DFT results

Formula, Symmetry, Method, Result
LaPt3Sn, P4mm, r2SCAN, reflectivity for light of wavelength 450 nm 49 %; reflectivity for light of wavelength 550 nm 54 %; reflectivity for light of wavelength 633 nm 59 %; reflectivity for light of wavelength 650 nm 58 %
WMg2CuO6, No. 14, r2SCAN, electron effective mass for density of states calculations 8.5 m_e; conduction-band effective DOS at room temperature 6.3e+20 per cm³; energy of the next same-spin conduction band above the lowest conduction band 0.00 eV; hole effective mass mh* 9.0 m_e; density-of-states mass md* for holes 16 m_e; 300 K effective density of valence-band states NV 1.6e+21 per cm³
CsCuPaS4, P21/m, r²SCAN+rVV10, bare conduction-electron plasma energy Ep 2.45 eV; minimum unscreened plasma energy over polarizations 0.05 eV; position of the lowest plasmon resonance 19.76 eV; interband absorption onset energy 0.76 eV; solar absorptance αs (opaque) 66 %; light transmittance τv of a 10 nm layer 46 %
ZrSi64, No. 215, r2SCAN, Zr magnetic moment 0.47 Bohr magnetons
K3NS2O6·H2O, No. 2, r2SCAN, shortest H–O distance 0.97 Å; shortest S–O distance 1.47 Å; shortest N–S distance 1.60 Å; shortest K–O distance 2.65 Å
ScMg5, P4/mmm, r2SCAN, Bader volume averaged over Sc sites 19.7 Å3; Bader volume averaged over Mg sites 23.4 Å3
ZnCu2Zr3, No. 65, r2SCAN, real part of the dielectric function at 633 nm -0.11; Im(ε) at 633 nm 19
CaFe2O4-type Y2SrO4, -, r2SCAN, electron effective mass along the b axis 0.56 m_e; electron effective mass along the c axis 0.87 m_e; me* along a 1.3 m_e
CuMoHf, No. 129, r2SCAN, ρλ along the worst axis 24.2 ×10⁻¹⁶ Ω m²
RuNiBa2O6, No. 194, r²SCAN+U, EFG tensor eigenvalue Vzz for Ni -0.66 ×10²¹ V/m²; η of the EFG at Ni 0.00; unsigned quadrupole coupling constant (QCC) of Ni 2.57 MHz; Ni NQR frequency ν_NQR (highest line) 1.29 MHz; EFG tensor eigenvalue Vzz for Ru 1.26 ×10²¹ V/m²; η of the EFG at Ru 0.00
CsHS2O7, No. 2, r2SCAN, electron m* at 15° relative to [1−11] 0.52 m_e; electron m* at 16° relative to [10−1] 0.62 m_e; electron m* at 15° relative to [111] 0.67 m_e
CrRb2CsCl8, No. 10, r²SCAN+U+rVV10, atomic volume 27.8 A^3/atom
Bi2Ba3O8, No. 166, r2SCAN, average electron effective mass 0.40 m_e
GaRh3Y4, No. 25, r2SCAN, imaginary part of the interband dielectric function at 3 eV 14; imaginary part of the interband dielectric function at 5 eV 6.0
PuPd2GeSi, I4mm, r2SCAN, calculated energy gap including spin-orbit interaction 0.00 eV
Li2PdNpO6, R3, r2SCAN, μ_0M_s 0.11 T
AuNiV4C2, No. 187, r2SCAN, DOS at the Fermi level 0.61 per eV per atom
Na5SbS4Cl2, No. 38, r²SCAN+rVV10, shortest Sb–S distance 2.34 Å; shortest Na–Cl distance 2.61 Å
ordered Sr0.75Ca0.25I2, No. 166, r²SCAN+rVV10, heat of formation -1.91 eV/atom
NbCu2EuSr2O8, No. 140, r²SCAN+U, average Bader charge of Sr 1.64 e; average Bader charge of Eu 2.04 e; average Bader charge of Cu 1.12 e; average Bader charge of Nb 2.86 e; average Bader charge of O -1.30 e
CdPbSrCl6, No. 102, r²SCAN+rVV10, per-atom electron population of the occupied Pb(6s) states 2.0; centre of gravity of the occupied Pb 6s states with respect to the top of the valence band -5.63 eV; per-atom electron population of the occupied Pb(6p) states 1.2; per-atom electron population of the occupied Cd(4d) states 10; centre of gravity of the occupied Cd 4d states with respect to the top of the valence band -6.84 eV; per-atom electron population of the occupied Cl(3p) states 5.7
UPbBa2S6, No. 12, r²SCAN+rVV10, per-atom electron population of the occupied Ba(5p) states 6.0; centre of gravity of the occupied Ba 5p states with respect to the top of the valence band -12.60 eV; per-atom electron population of the occupied Pb(6s) states 1.9; centre of gravity of the occupied Pb 6s states with respect to the top of the valence band -6.73 eV; per-atom electron population of the occupied Pb(6p) states 1.6; per-atom electron population of the occupied U(6d) states 3.0
PaCe2O6, No. 71, r2SCAN, DOS at the Fermi level 0.52 per eV per atom
MoCrAlO6, No. 102, r²SCAN + spin-orbit coupling, m_orb(Cr) for M ∥ c -0.027 Bohr magnetons; m_orb(Mo) for M ∥ c -0.002 Bohr magnetons; orbital contribution to the Cr magnetic moment with spins oriented along the a axis -0.027 Bohr magnetons; orbital contribution to the Mo magnetic moment with spins oriented along the a axis -0.003 Bohr magnetons
MgCoGe, Pnma, r2SCAN, shortest Co–Ge distance 2.35 Å; shortest Mg–Co distance 2.69 Å
Ba2YNbO6, I4/m, r2SCAN, per-atom electron population of the occupied O(2p) states 5.1; centre of gravity of the occupied O 2p states with respect to the top of the valence band -1.59 eV
Y5IrTe4, I4/mmm, r²SCAN+rVV10, Bader volume averaged over Y sites 16.8 Å3; Bader volume averaged over Ir sites 37.1 Å3; Bader volume averaged over Te sites 39.6 Å3
ordered Cs0.75K0.25Au, No. 47, r2SCAN, average Bader charge of Cs 0.76 e; average Bader charge of K 0.81 e; average Bader charge of Au -0.77 e
C8H20F4O4Te, P21, HSE06, calculated minimum direct energy gap 5.87 eV; calculated energy gap including spin-orbit interaction 5.75 eV; calculated minimum vertical band gap in the presence of SOC 5.76 eV
VCdF6, No. 2, r²SCAN+U, heat of formation -2.83 eV/atom
BaIr6Ga12, R-3m, r2SCAN, reflectivity for light of wavelength 450 nm 47 %; reflectivity for light of wavelength 550 nm 49 %; reflectivity for light of wavelength 633 nm 45 %; reflectivity for light of wavelength 650 nm 45 %
Al4RhLa, No. 63, r2SCAN, DOS at the Fermi level 0.33 per eV per atom